First-principles data

- LiLu15Ti7WO40 in P1: r2SCAN magnetization M 0.00 Bohr magnetons per atom
- Ca2ScTaO6 in #146: r2SCAN ρ 5.36 g/cm³, E_compound − E_competing phases 20 meV per atom, cohesive energy E_c 6.78 eV/atom
- Ag2Pt2Ti2O9 in #165: r2SCAN magnetization M 0.00 Bohr magnetons per atom
- Al8O7Cl8 in Pmm2: r2SCAN+rVV10 hole polaron level above the VBM 2.64 eV, E_ST (hole) 1.24 eV
- Ba2In2O5 in I4122, (116) surface: r2SCAN E_surf 0.86 J/m2
- HfPt5In2 in #139: r2SCAN enthalpy of formation -0.79 eV/atom
- AlTcN2 in P-4m2: r2SCAN largest atom-resolved magnetic moment 0.81 μ_B, spontaneous magnetization 0.00 T, Fermi-level spin polarization magnitude 0.00 %, FM stabilisation energy against the most favourable competing order -78 meV per magnetic atom
- SrGeTe2 in #166: r2SCAN electronic contribution to the dielectric constant from r2SCAN 11.09
- (010) Cd4Se3S surface in #31: r2SCAN+rVV10 ionization potential (IP) 5.98 eV
- NaAlSiSe4 in I-4: r2SCAN V/N 26.3 Å^3/atom
- NaCaCuSi in #31: r2SCAN magnetization M 0.00 Bohr magnetons per atom
- Ba4PdSe5 in #87: HSE06 calculated min. direct gap 0.94 eV, ρ 5.31 g/cm³